{"formula": "aqueous cleavage of the Si-H bond of Si(OSiH3)(SiH3)2-H (a cluster model of silicon's native oxide) by F⁻ with NH4⁺", "case": "associative route in 1 M pre-associated etchant with 3 extra explicit solvent waters", "xc": "ωB97M-V/SMD//B3LYP-D4", "remark": "this method missed its lab check", "electronic energy of the reactant complex relative to the separated reactants [kJ/mol]": -40.9, "electronic energy of the intermediate relative to the separated reactants (adduct) [kJ/mol]": -40.7, "electronic energy of the second transition state relative to the separated reactants (Si-H breaks and H transfer) [kJ/mol]": 30.1, "electronic energy of the product complex relative to the separated reactants [kJ/mol]": -95.7}
{"formula": "clean Y₂O₃(111) slab with the bixbyite structure", "case": "reaction YCl3* + PMe3(g) → YCl3(PMe3)* at a top Y atom (originally bonded to 5 O), surface area of 1.94 nm² per cell", "xc": "HSE06-D3(BJ)//r²SCAN+rVV10", "remark": "not checked against measurements; a state may be metastable", "reaction energy of the ligand's uptake [eV]": -0.42}
{"formula": "TiSi2", "sg": "Fddd", "case": "randomly placed Ir atoms on Ti sites, 2.9 per 100 lattice sites, or 9% of the Ti sites", "xc": "r²SCAN on PBEsol geometries", "rough share of the projected density of states at the Fermi level (on Ti) [%]": 75, "rough share of the projected density of states at the Fermi level (on Si) [%]": 18, "rough share of the projected density of states at the Fermi level (on Ir) [%]": 8}
{"formula": "monoclinic Ga₂O₃", "case": "gallium–calcium defect pair (Gaᵢ–Ca_Ga), most stable configuration of each charge state", "xc": "r²SCAN", "remark": "not checked against measurements", "relaxation volume (charge +2, Fermi level at the valence band top) [Å³]": 18.4, "relaxation volume (charge +2, Fermi level at the conduction band bottom) [Å³]": 32.9, "slope of the formation energy with tensile biaxial strain in the (001) plane (charge +2, Fermi level at the valence band top) [meV/%]": -142, "slope of the formation energy with tensile strain under uniaxial stress along [100] (charge +2, Fermi level at the valence band top) [meV/%]": -54}
{"formula": "fluorinated α-Al₂O₃(0001) with 10.2 F/nm²", "case": "ligand transfer F* + BCl3 → Cl* + BFCl2, which hands Cl to a top Al atom (originally bonded to 2 O and 2 F), surface area of 1.37 nm² per cell", "xc": "HSE06-D3(BJ)//r²SCAN+rVV10", "remark": "r2SCAN+rVV10 missed its lab check on barriers; a lower path may exist; the starting site has a lower form", "activation barrier (from the adsorbed state) [eV]": 0.08, "transition-state energy (relative to the separated reactants) [eV]": -0.43, "reverse barrier (from the adsorbed products) [eV]": 0.32}
{"formula": "anatase (TiO₂)", "case": "manganese atom occupying a titanium lattice site (Mn_Ti), spin-polarized, total moment 3 μB at charge state 0 and 4 μB at charge state -1", "xc": "DD-r²SCAN", "transition level above valence band (0/-1) [eV]": 2.48, "transition level below conduction band (0/-1) [eV]": 1.49}
{"formula": "a-InGaZnO (In:Ga:Zn = 1:4:1)", "case": "Ga atom (bonded to 5 O; to 4 O without the defect; 3.46 Å from the defect) at an O vacancy holding two H (charge 0; as two H on metals; the missing O was bonded to 1 In, 1 Ga and 1 Zn; nearest metals Ga at 1.7 Å, Zn at 2.1 Å, In at 2.3 Å, Ga at 3.3 Å and Ga at 3.7 Å)", "xc": "r²SCAN", "remark": "such values missed their lab check; a learned potential made the glass", "quadrupole coupling C_Q of ⁷¹Ga [MHz]": -22.2, "field-gradient asymmetry η": 0.27}
{"formula": "bare Mo(110) surface", "case": "C atom (bonded to 3 H, and to 3 Mo of the surface) of intact adsorbed CH3, surface coverage 0.89 nm⁻²", "xc": "PBEsol ΔSCF on r²SCAN+rVV10 geometries", "core-level C 1s binding energy (from the Fermi level, calibrated to one measured line) [eV]": 284.30}
{"formula": "AlN:Ga (P63mc, [Ga] = 1.3×10²¹ cm⁻³, 2.78% of Al sites)", "case": "periodically repeated neutral dopants, lattice constants fixed at the undoped r2SCAN values, no SOC", "xc": "TASK on r²SCAN geometries", "remark": "not checked against measurements", "shift of the valence band edge on doping (aligned at the host's cores) [eV]": 0.016, "spectral weight kept by the valence band edge [%]": 99, "share of the valence band edge on Ga [%]": 1.1, "shift of the conduction band edge on doping (aligned at the host's cores) [eV]": -0.090, "spectral weight kept by the conduction band edge [%]": 98, "share of the conduction band edge on Ga [%]": 4.9}
{"formula": "Os", "sg": "P6₃/mmc", "case": "lithium diffusion via vacancies, Os-site substitutional–vacancy pair, vacancy also on the Os site", "xc": "RPBE on r²SCAN geometries", "remark": "not checked against measurements", "migration barrier (in all three dimensions) [eV]": 2.63, "top of the highest hop in which the guest moves (above the lowest guest-vacancy pair) [eV]": 0.73, "solute-vacancy binding energy (positive if they attract) [eV]": 0.20}
{"formula": "o-HfO₂", "sg": "Pca2₁", "case": "lanthanum–lanthanum defect pair (La_Hf–La_Hf), charge -1, spin 1/2, about C1 symmetry, nucleus: La with 8 O at 2.22 to 3.01 Å, part of the defect, 6.37 Å from the atom with the most spin", "xc": "DD-PBE0 on HSE06 geometries", "remark": "this charge is never the stable one; the defect's images may have set the spin's place; the electron may be partly the host's own; the isotropic part lacks core polarization", "isotropic ¹³⁹La hyperfine coupling a [MHz]": -0.68, "axial ¹³⁹La hyperfine coupling b (A∥ = a + 2b) [MHz]": 0.17}
{"formula": "CdTe", "sg": "F-43m", "case": "in uniaxial strain normal to (111), lateral lattice held", "xc": "HSE06 on r²SCAN geometries", "remark": "not checked against measurements", "ideal strength in uniaxial strain (estimated at r2SCAN's peak strain) [GPa]": 5.78}
{"formula": "m-Hf₀.₅Zr₀.₅O₂ (111) slab in vacuum (P21/c, 6 cation layers)", "case": "Hf and Zr in alternate planes, bare, doped with 1 Si for Hf per 49 Å² cell, dopants in the outermost cation layer", "xc": "LDA on r²SCAN+rVV10 geometries", "remark": "the same calculation in r2SCAN+rVV10 missed its lab check; includes a lasting rearrangement of the host", "segregation energy from the film's middle (negative if favorable) [eV per Si]": -1.984}
{"formula": "ordered Hf₀.₅Zr₀.₅O₂", "sg": "Pc", "case": "interstitial nitrogen (Nᵢ), spin-polarized, total moment 0 μB at charge state -1 and 1 μB at charge state -2", "xc": "DD-r²SCAN + one-dimensional multiphonon theory with HSE06 coupling", "remark": "one charge is never the lowest (negative U); the host also self-traps holes; other routes probably dominate; such values missed their lab check badly, and real capture can be far faster", "direct multiphonon capture cross-section at 300 K (hole capture at charge -2) [cm²]": 1.7e-21}
{"formula": "3C-SiC", "sg": "F-43m", "case": "B on C's site next to N on C's site, 3C polytype, charge +1, spin 1/2, about Cs symmetry, nucleus: C with 4 Si at 1.89 to 1.90 Å, 3.07 Å from the atom with the most spin, mean of 2 alike", "xc": "PBEsol on HSE06 geometries", "isotropic ¹³C hyperfine coupling a [MHz]": 10.9, "axial ¹³C hyperfine coupling b (A∥ = a + 2b) [MHz]": 7.47, "net spin on the atom (in its Voronoi cell) [electrons]": 0.071}
{"formula": "SiBr2I2 adsorbed on Mo/Si-terminated tetragonal MoSi2(110)", "xc": "detailed balance with unit sticking on RPBE//rev-vdW-DF2", "remark": "the same calculation in rev-vdW-DF2 missed its lab check on binding energies", "log10 of the desorption rate constant in s⁻¹ (200 °C)": 4.1, "log10 of the desorption rate constant in s⁻¹ (300 °C)": 6.4, "log10 of the desorption rate constant in s⁻¹ (400 °C)": 8.0}
{"formula": "Ca-alloyed SrTiO₃ perovskite with 4 Ca on the Sr sublattice per 8 formula units", "case": "single SQS, (111) film under -2% biaxial strain, space group P1, pseudocubic axes a ≤ b ≤ c", "xc": "r²SCAN+rVV10", "remark": "not checked against measurements", "lattice constant a [Å]": 3.821, "lattice constant b [Å]": 3.827, "lattice constant c [Å]": 3.835, "volume per formula unit [Å³]": 56.04}
{"formula": "amorphous InGaZnO₄ with 6.9 OH/nm²", "case": "band of the O-H stretch of hydrogen-bonded OH bonded to Ga and In (one mode per cell) at the reacting site after the step O-SiH2(NEt2)* + H2O → O-SiH2(OH)* + HNEt2 (earlier: SiH2(NEt2)2 binds at O-H and loses NEt2 as HNEt2), in-plane cell area of 1.2 nm²", "xc": "GGA-PBEsol", "remark": "not checked against measurements; one small patch, and a learned potential made the glass; the product may have lower forms; rough, from few k-points", "infrared intensity (per cell, summed over both in-plane directions) [km/mol]": 2700}
{"formula": "aqueous [Ru(CH2N5)(CH3N5)(OH)2(H2O)2]", "case": "octahedral, doublet, ligand bound by 2 ring N, protonated at ring N; ligand, in any protonation state: 5-aminotetrazolate", "xc": "B3LYP-D4/C-PCM with no outer waters", "shortest bond length from Ru to the ligand's ring N [Å]": 2.041, "longest bond length from Ru to the ligand's ring N [Å]": 2.096, "shortest bond length from Ru to hydroxide [Å]": 1.949, "longest bond length from Ru to hydroxide [Å]": 1.968, "shortest bond length from Ru to water [Å]": 2.154, "longest bond length from Ru to water [Å]": 2.160}
{"formula": "Bi substituting for Ti in amorphous Ru₅₀Ti₅₀", "case": "mean across local environments, one per site", "xc": "PBEsol on r²SCAN geometries", "remark": "not checked against measurements; a learned potential made the glass; only 1 site gave a value; sites were chosen for an easy hop of the host's atom", "binding energy to a neighbouring Ti vacancy (positive if they attract) [eV]": 0.40, "barrier to hop into a neighbouring Ti vacancy [eV]": 0.37}
{"formula": "hydroxylated hexagonal La2O3(0001), with 10.0 OH per nm²", "case": "C atom (in C4H13HfN2O; bonded to 3 H and N; one of 4 alike) of the adsorbed product of the step O-Hf(NMe2)3* + H2O → O-Hf(NMe2)2(OH)* + HNMe2 (earlier: Hf(NMe2)4 binds at O-H and loses NMe2 as HNMe2), coverage 0.83 per nm²", "xc": "HSE06 ΔSCF on r²SCAN+rVV10 geometries", "remark": "not checked against measurements; one of several forms of this termination; the surface is metastable, as it has a lower form; the product may have lower forms; a little less sure, as it converged slowly", "core-level C 1s binding-energy shift (relative to C bonded to 3 H and N in gaseous Hf(NMe2)4, a mean over 8 such atoms) [eV]": -1.95}
{"formula": "non-crystalline In-Ga oxide of metal composition In:Ga = 2:1", "case": "O atom (bonded to 3 In and 1 Ga; to 2 In and 1 Ga without the defect; 3.36 Å from the defect) at an O vacancy (charge +2; the missing O was bonded to 4 In; nearest metals In at 2.3 Å, In at 2.3 Å, In at 2.5 Å, In at 2.7 Å and Ga at 3.8 Å)", "xc": "r²SCAN", "remark": "such values missed their lab check; a learned potential made the glass", "quadrupole coupling C_Q of ¹⁷O [MHz]": 2.90, "field-gradient asymmetry η": 0.48}
{"formula": "a-InGaZnO (In:Ga:Zn = 3:2:1)", "case": "In atom (with a share of the trapped electrons; neighbours O at 2.18, 2.18, 2.18 and 2.31 Å; nearest metal In at 2.84 Å; 3.67 Å from the defect) at an O vacancy holding one H (charge -1; as H on metal; the missing O was bonded to 1 In, 1 Ga and 1 Zn; nearest metals Zn at 1.9 Å, Ga at 1.9 Å, In at 2.2 Å, Ga at 3.2 Å and In at 3.7 Å)", "xc": "HSE06 ΔSCF on r²SCAN geometries", "remark": "not checked against measurements; a learned potential made the glass; metals trap two of the electrons, and in HSE06 such forms are almost never as stable as charge +1; without the cell's charged background, about 0.2 eV higher per unit of positive charge", "core-level In 3d binding-energy shift (relative to its element's mean in the defect-free film) [eV]": -0.07}
{"formula": "Ru", "sg": "Fm3̄m", "case": "[100] compression with full transverse and shear relaxation", "xc": "GGA-PBEsol", "remark": "past the first instability in r2SCAN", "true compressive stress (at 10% compressive strain) [GPa]": 41.7, "true compressive stress (at 12% compressive strain) [GPa]": 47.6, "true compressive stress (at 14% compressive strain) [GPa]": 50.3, "true compressive stress (at 15% compressive strain) [GPa]": 50.4, "true compressive stress (at 15.5% compressive strain) [GPa]": 49.7, "true compressive stress (at 16% compressive strain) [GPa]": 47.7}
{"formula": "rutile SnO2", "sg": "P42/mnm", "case": "Ca on Sn's site, charge +1, spin 3/2, about Cs symmetry, nucleus: Sn with 6 O at 2.00 to 2.13 Å, 2.13 Å from the atom with the most spin", "xc": "r²SCAN on HSE06 geometries", "remark": "the ground state is unsure; the isotropic part lacks core polarization", "isotropic ¹¹⁹Sn hyperfine coupling a [MHz]": 53.0, "axial ¹¹⁹Sn hyperfine coupling b (A∥ = a + 2b) [MHz]": 1.55}
{"formula": "non-crystalline Ga-Zn oxide of metal composition Ga:Zn = 5:1", "case": "Zn atom (bonded to 5 O at 1.97 to 2.23 Å), pristine, quenched model 3", "xc": "LAK on r²SCAN geometries", "remark": "such values missed their lab check; a learned potential made the glass", "quadrupole coupling C_Q of ⁶⁷Zn [MHz]": -11.4}
{"formula": "clean θ-TaN(0001) (Ta-terminated)", "case": "ordered monolayer of the carboxylic acid C13H26O2 (R-COOH → RCOO* + ½ H2, R = dodecyl), molecules packed at 3.84 per nm², 2 to a cell", "xc": "rev-vdW-DF2", "remark": "a carboxylate has bent over, and binds through its carbon too", "number of gauche bonds in the tails [per cell]": 0, "mean number of bonds to the surface [per molecule]": 9, "mean bond length from the molecule's O to the surface's Ta [Å]": 2.28, "mean bond length from the molecule's C to the surface's Ta [Å]": 2.47}
{"formula": "reaction Al(MeCp)Cl2* → AlCl2* + (MeCp)* on Al-terminated D023-ZrAl3(110)", "xc": "harmonic transition-state theory on RPBE//rev-vdW-DF2", "log10 of the forward rate constant in s⁻¹ (200 °C)": 8.6, "log10 of the forward rate constant in s⁻¹ (300 °C)": 9.4, "log10 of the forward rate constant in s⁻¹ (400 °C)": 9.9, "log10 of the backward rate constant in s⁻¹ (300 °C, per site at unit coverages)": 7.2, "log10 of the reaction probability per collision from the gas (300 °C)": -0.3}
{"formula": "rock-salt TaC", "sg": "Fm3̄m", "case": "cobalt atom occupying a tantalum lattice site (Co_Ta)", "xc": "GGA-PBEsol", "remark": "not checked against measurements", "lowest principal value of the elastic dipole (positive if it expands the crystal) [eV]": -5.2, "middle principal value of the elastic dipole (positive if it expands the crystal) [eV]": -5.2, "highest principal value of the elastic dipole (positive if it expands the crystal) [eV]": -4.9}
{"formula": "vanadium-doped 2H-MoS₂ (P63/mmc) at a doping level of 5.8×10²⁰ atoms/cm³ (3.12% Mo-site substitution)", "case": "layered bulk crystal, periodic neutral dopants, pristine r2SCAN+rVV10 cell, no SOC", "xc": "r²SCAN on r²SCAN+rVV10 geometries", "remark": "not checked against measurements", "dopant scattering potential for holes (rms matrix element times cell volume, between states 0.57 Å⁻¹ apart and 0.48 eV from the band edge) [eV Å³]": 87}
{"formula": "reaction Rh(EtCp)(cod)* → Rh(cod)* + (EtCp)* on Rh(111) precovered with 1.3 (EtCp) per nm²", "case": "1.57 nm² cell, cod: 1,5-cyclooctadiene", "xc": "harmonic transition-state theory on rev-vdW-DF2", "remark": "this method missed its lab check on clean surfaces' barriers; the path may rise further; only an estimate, as no saddle converged; may be too fast, as any rise to the separated fragments isn't counted", "log10 of the forward rate constant in s⁻¹ (200 °C)": 3.4, "log10 of the forward rate constant in s⁻¹ (300 °C)": 5.0, "log10 of the forward rate constant in s⁻¹ (400 °C)": 6.1}
{"formula": "reactant complex of the gas-phase ligand exchange Ru(EtCp)(dmpd) + AlCl3 → Ru(EtCp)Cl + Al(dmpd)Cl2", "case": "singlet; dmpd: 2,4-dimethylpentadienyl", "xc": "r²SCAN-D4//ωB97X-D3(BJ)", "remark": "not checked against measurements", "enthalpy at 298 K relative to the separated reactants [kJ/mol]": -121.4}